First-principles data

According to transition-state theory on RPBE//r2SCAN+rVV10, the reaction Si-H* + SbCl3 → Si-SbCl2* + HCl (ligand exchange on a hydrogen-ended surface) on dimerized Si(100)-(2×1), θ(H) = 1 ML, one H on every dimer atom (1.18 nm² cell) (remark: not checked against measurements; a lower path may exist) has a base-10 logarithm of the per-site rate (s⁻¹, per free site) of barrier crossing from the gas at 1 Torr and 100 °C of -25.5, a base-10 logarithm of the per-site rate (s⁻¹, per free site) of barrier crossing from the gas at 1 Torr and 200 °C of -19.8, a base-10 logarithm of the per-site rate (s⁻¹, per free site) of barrier crossing from the gas at 1 Torr and 300 °C of -16.0 and a base-10 logarithm of the per-site rate (s⁻¹, per free site) of barrier crossing from the gas at 1 Torr and 400 °C of -13.3.
At the transition-state theory on RPBE//r2SCAN+rVV10 level, the etch step (*O)3SiF + CF2(g) → (*O)2SiF-CF2-*O (CF2 inserting into the Si-O back bond) on amorphous SiO2 with a surface F coverage of 4.1 nm⁻² (at a site with one Si that starts bonded to F at 1.56, O at 1.61, O at 1.62 and O at 1.64 Å, whose 1.62 Å bond breaks, 1.45 nm² cell) (remark: r2SCAN+rVV10 missed its lab check on barriers; one patch of a glass that a learned potential made; one site of one small amorphous model; the surface is metastable, as it has a lower form) shows a log10 reaction rate (s⁻¹ per free site, from gas, 1 Torr, 25 °C) of -12.7, a log10 reaction rate (s⁻¹ per free site, from gas, 1 Torr, 250 °C) of -6.9 and a log10 reaction rate (s⁻¹ per free site, from gas, 1 Torr, 600 °C) of -3.6.
According to transition-state theory on r2SCAN+rVV10, the etch step (*Ge)SiH3 + HCl(g) → *GeH + SiH3Cl(g) (HCl breaking the last Si-Ge back bond) on H-terminated Ge(111) (one H per surface Ge atom) (1.25 nm² cell) (remark: this method missed its lab check on barriers) has a log10 reaction rate (s⁻¹ per free site, from gas, 1 Torr, 25 °C) of -17.6, a log10 reaction rate (s⁻¹ per free site, from gas, 1 Torr, 250 °C) of -9.1, a log10 reaction rate (s⁻¹ per free site, from gas, 1 Torr, 600 °C) of -4.5 and a common logarithm of the rate coefficient in s⁻¹ for crossing the barrier from the adsorbed state at 25 °C of -10.7.
At the transition-state theory on rev-vdW-DF2//r2SCAN+rVV10 level, the reaction PH3(g) → PH2* + H* (dissociative adsorption; PH2 goes to the Ga atom and H to the As atom) at two bonded surface atoms (bare Ga and bare As) on bare GaAs (110) slab subjected to +1.5% in-plane strain (1.39 nm² cell) (remark: r2SCAN+rVV10 missed its lab check on barriers) shows a base-10 logarithm of the per-site rate (s⁻¹, per free site) of barrier crossing from the gas at 1 Torr and 400 °C of -2.4, a base-10 logarithm of the per-site rate (s⁻¹, per free site) of barrier crossing from the gas at 1 Torr and 550 °C of -1.5, a base-10 logarithm of the per-site rate (s⁻¹, per free site) of barrier crossing from the gas at 1 Torr and 700 °C of -0.8, a log10 of the rate coefficient in s⁻¹ for crossing the barrier out of the adsorbed state at 400 °C of 3.3, a log10 of the rate coefficient in s⁻¹ for crossing the barrier out of the adsorbed state at 550 °C of 4.9 and a log10 of the rate coefficient in s⁻¹ for crossing the barrier out of the adsorbed state at 700 °C of 6.1.
At the transition-state theory on r2SCAN+rVV10 level, the ligand transfer F* + SiHCl(CH3)2 → H* + SiFCl(CH3)2, which hands H to a top Hf atom (originally bonded to 6 F) on glassy HfF4 (1.39 nm² cell) (remark: this method missed its lab check on barriers; one site of one small amorphous model; the products lie above the transition state) shows a log10 of the rate per empty site in s⁻¹ for gas-phase reactant at 1 Torr crossing the barrier at 150 °C of -5.7, a log10 of the rate per empty site in s⁻¹ for gas-phase reactant at 1 Torr crossing the barrier at 250 °C of -4.7, a log10 of the rate per empty site in s⁻¹ for gas-phase reactant at 1 Torr crossing the barrier at 350 °C of -4.0, a log10 of the unimolecular rate constant in s⁻¹ at 150 °C, adsorbed state to transition state of -2.8, a log10 of the unimolecular rate constant in s⁻¹ at 250 °C, adsorbed state to transition state of 0.0 and a log10 of the unimolecular rate constant in s⁻¹ at 350 °C, adsorbed state to transition state of 1.9.
At the transition-state theory on rev-vdW-DF2//r2SCAN+rVV10 level, the reaction N-SiF3* + NH3 → N-SiF2(NH2)* + HF (co-reactant's ligand exchange; following N-H* + SiF4 → N-SiF3* + HF; the grafted Si is bonded to one NH of the surface) on (0001)-oriented beta-Si3N4 with surface concentrations of 6.0 NH2/nm2 and 6.0 NH/nm2 (1.50 nm² cell) (remark: r2SCAN+rVV10 missed its lab check on barriers; the products lie above the transition state) shows a log10 reaction rate (s⁻¹ per free site, from the gas, 1 Torr, 100 °C) of -2.3, a log10 reaction rate (s⁻¹ per free site, from the gas, 1 Torr, 200 °C) of -1.6, a log10 reaction rate (s⁻¹ per free site, from the gas, 1 Torr, 300 °C) of -1.1, a log10 reaction rate (s⁻¹ per free site, from the gas, 1 Torr, 400 °C) of -0.7, a common logarithm of the rate coefficient in s⁻¹ for reaction from the adsorbed state at T = 100 °C of 4.3 and a common logarithm of the rate coefficient in s⁻¹ for reaction from the adsorbed state at T = 200 °C of 6.1.
According to transition-state theory on r2SCAN+rVV10, the reaction Si3H8(g) → SiH(SiH3)2* + H* (dissociative adsorption; SiH(SiH3)2 goes to the Sn atom and H to the Ge atom) at neighbouring atoms of two dimers in one row (bare Ge and bare Sn) on clean Ge(001)-(2×1) surface (2.56 nm² cell) (remark: this method missed its lab check on barriers; a state with two lone dangling bonds may have a lower, spin-polarized form) has a base-10 logarithm of the per-site rate (s⁻¹, per free site) of barrier crossing from the gas at 1 Torr and 300 °C of 0.6, a base-10 logarithm of the per-site rate (s⁻¹, per free site) of barrier crossing from the gas at 1 Torr and 400 °C of 0.6, a base-10 logarithm of the per-site rate (s⁻¹, per free site) of barrier crossing from the gas at 1 Torr and 500 °C of 0.6, a log10 of the rate coefficient in s⁻¹ for crossing the barrier out of the adsorbed state at 300 °C of 7.0, a log10 of the rate coefficient in s⁻¹ for crossing the barrier out of the adsorbed state at 400 °C of 7.9 and a log10 of the rate coefficient in s⁻¹ for crossing the barrier out of the adsorbed state at 500 °C of 8.6.
According to transition-state theory on RPBE//r2SCAN+rVV10, the etch step F2(g) → F (on a further Ge and a further Si) + F (on the site's neighbour Si), with the surface's Ge-Si parted (the first reaction of F2 near the Ge-Si back bond of (*Ge)(*Si)(*SiF)GeF) on Si0.5Ge0.5(100)-(2×1):F (one F per dimer atom) (at a site with one Ge that starts bonded to F at 1.75, Si at 2.40, Si at 2.47 and Ge at 2.44 Å, 1.22 nm² cell) (remark: r2SCAN+rVV10 missed its lab check on barriers; another bond may react more easily; one random arrangement of the alloy; the saddle may be that of another motion) has a log10 reaction rate (s⁻¹ per free site, from gas, 1 Torr, 25 °C) of 1.1, a log10 reaction rate (s⁻¹ per free site, from gas, 1 Torr, 250 °C) of 2.2 and a log10 reaction rate (s⁻¹ per free site, from gas, 1 Torr, 600 °C) of 3.0.
At the transition-state theory on r2SCAN+rVV10 level, the ligand transfer F* + SiH2Cl2 → Cl* + SiH2FCl, which hands Cl to a top Al atom (originally bonded to 3 O and 3 F) on (0001) surface of fluorinated α-Al2O3, 15.3 F atoms/nm² (1.37 nm² cell) (remark: this method missed its lab check on barriers; a surface atom is also pulled from its site) shows a log10 of the rate per empty site in s⁻¹ for gas-phase reactant at 1 Torr crossing the barrier at 150 °C of -32.5, a log10 of the rate per empty site in s⁻¹ for gas-phase reactant at 1 Torr crossing the barrier at 250 °C of -26.0, a log10 of the rate per empty site in s⁻¹ for gas-phase reactant at 1 Torr crossing the barrier at 350 °C of -21.5, a log10 of the unimolecular rate constant in s⁻¹ at 150 °C, adsorbed state to transition state of -24.2, a log10 of the unimolecular rate constant in s⁻¹ at 250 °C, adsorbed state to transition state of -17.3 and a log10 of the unimolecular rate constant in s⁻¹ at 350 °C, adsorbed state to transition state of -12.6.
According to transition-state theory on r2SCAN+rVV10, the etch step *HfF5 + HF(g) → *HfF5-F + H (on 1 O) (HF splitting its H-F bond) on a-HfO2 with 6.7 F/nm² (at a site where one Hf atom starts bonded to F at 1.89, F at 2.06, F at 2.09, F at 2.15, F at 2.16, O at 1.96 Å, 1.19 nm² cell) (remark: not checked against measurements; one patch of a glass that a learned potential made; one site of one small amorphous model; the surface is metastable, as it has a lower form) has a log10 of the rate per empty site in s⁻¹ for gas-phase reactant at 1 Torr crossing the barrier at 600 °C of 4.4, a log10 of the unimolecular rate constant in s⁻¹ at 25 °C, adsorbed state to transition state of 9.8, a log10 of the unimolecular rate constant in s⁻¹ at 250 °C, adsorbed state to transition state of 10.8 and a log10 of the unimolecular rate constant in s⁻¹ at 600 °C, adsorbed state to transition state of 11.3.